Computed values

- MgAlCrO4 (Imma), double counting: following, kelvin: 600: PBEsol+DMFT at 600 K DMFT magnetic-ion character of the band-edge states (lesser of the two edge values, 0 if there is no gap or a broad band defines it) 79 %, DMFT lasting moment m averaged over the Cr sites 2.9 Bohr magnetons